* monoclinic MoO4Zn (space group #14), 300 K: r²SCAN intragrain lattice thermal conductivity along a for a grain size of 100 nm 1.5 W/(m·K), κL along b in a single 100 nm grain 1.2 W/(m·K), c-axis lattice thermal conductivity of a single 100 nm grain 1.8 W/(m·K)
* tetragonal GaReSi (space group #129), 600 K: r²SCAN intragrain lattice thermal conductivity along a for a grain size of 100 nm 6.3 W/(m·K), κL along b in a single 100 nm grain 6.3 W/(m·K), c-axis lattice thermal conductivity of a single 100 nm grain 3.8 W/(m·K)
* monoclinic MnO7P2Zn (space group #14), 300 K: r²SCAN+U intragrain lattice thermal conductivity along a for a grain size of 100 nm 2.5 W/(m·K), κL along b in a single 100 nm grain 2.3 W/(m·K), c-axis lattice thermal conductivity of a single 100 nm grain 2.3 W/(m·K)
* CuGaTeSe (space group R3m), at 300 K: r²SCAN+rVV10 (remark: metallic, and in good metals electrons carry most of the heat; the lattice part leaves out scattering by electrons, so may be too high) intragrain lattice thermal conductivity along a for a grain size of 100 nm 4.1 W/(m·K), κL along b in a single 100 nm grain 4.1 W/(m·K), c-axis lattice thermal conductivity of a single 100 nm grain 3.5 W/(m·K)
* tetragonal B4CeOs4 (space group #86), 300 K: r²SCAN intragrain lattice thermal conductivity along a for a grain size of 100 nm 6.1 W/(m·K), κL along b in a single 100 nm grain 6.1 W/(m·K), c-axis lattice thermal conductivity of a single 100 nm grain 14 W/(m·K)
* gamma-AlLiO4Si, 600 K: r²SCAN intragrain lattice thermal conductivity along a for a grain size of 100 nm 3.0 W/(m·K), κL along b in a single 100 nm grain 3.9 W/(m·K), c-axis lattice thermal conductivity of a single 100 nm grain 3.1 W/(m·K)
* calcite-type BGaO3 (space group #167), 600 K: r²SCAN intragrain lattice thermal conductivity along a for a grain size of 100 nm 6.7 W/(m·K), κL along b in a single 100 nm grain 6.7 W/(m·K), c-axis lattice thermal conductivity of a single 100 nm grain 6.0 W/(m·K)
* orthorhombic F3NbO (space group #63), 300 K: r²SCAN+rVV10 intragrain lattice thermal conductivity along a for a grain size of 100 nm 1.1 W/(m·K), κL along b in a single 100 nm grain 4.9 W/(m·K), c-axis lattice thermal conductivity of a single 100 nm grain 6.4 W/(m·K)
* monoclinic Cl2NbS2 (space group #12), 600 K: r²SCAN+rVV10 intragrain lattice thermal conductivity along a for a grain size of 100 nm 2.7 W/(m·K), κL along b in a single 100 nm grain 4.1 W/(m·K), c-axis lattice thermal conductivity of a single 100 nm grain 0.73 W/(m·K)
* rhombohedral MoO6Sr3 (space group #148), 600 K: r²SCAN intragrain lattice thermal conductivity along a for a grain size of 100 nm 2.2 W/(m·K), κL along b in a single 100 nm grain 2.2 W/(m·K), c-axis lattice thermal conductivity of a single 100 nm grain 1.8 W/(m·K)
* monoclinic LaO6RuSrZn (space group #7), 300 K: r²SCAN intragrain lattice thermal conductivity along a for a grain size of 100 nm 2.3 W/(m·K), κL along b in a single 100 nm grain 2.0 W/(m·K), c-axis lattice thermal conductivity of a single 100 nm grain 2.4 W/(m·K)
* tetragonal NV8 (space group #136), 600 K: r²SCAN (remark: metallic, and in good metals electrons carry most of the heat; the lattice part leaves out scattering by electrons, so may be too high) intragrain lattice thermal conductivity along a for a grain size of 100 nm 10 W/(m·K), κL along b in a single 100 nm grain 10 W/(m·K), c-axis lattice thermal conductivity of a single 100 nm grain 22 W/(m·K)